DFT results

Task: estimate the sX-LDA result for BaAg2HfSe4(100) surface in I222 (film thickness 10.0 Å).
Answer: ionization potential (IP) 6.32 eV

Q: What does HISS+SOC give for BaCdBiF(100) surface in P4/nmm (film thickness 4.6 Å)?
A: The ionization potential (IP) is 3.51 eV.

Task: estimate the r2SCAN+rVV10 result for aluminum orthoniobate(010) surface in C2/c (film thickness 15.1 Å).
Answer: ionization potential (IP) 7.28 eV

Q: What does mTASK give for TlAlPo2(101) surface in I4/mcm (film thickness 10.7 Å)?
A: The ionization potential (IP) is 4.69 eV.

Task: estimate the DFT (LDA) result for YZnAsO(11-20) surface in R-3m (film thickness 3.9 Å).
Answer: ionization potential (IP) 4.81 eV

Task: estimate the DFT-PBEsol result for anti-B-sesquioxide-type trimagnesium dinitride(100) surface (film thickness 15.3 Å).
Answer: ionization potential (IP) 4.20 eV

Task: estimate the DFT-HSE06 result for CdHg3Se2Te2(11-20) surface in R3m (film thickness 6.7 Å).
Answer: ionization potential (IP) 5.59 eV

Task: estimate the DFT-HSE06 result for a sheet of Ga2TeS.
Answer: ionization potential (IP) 6.03 eV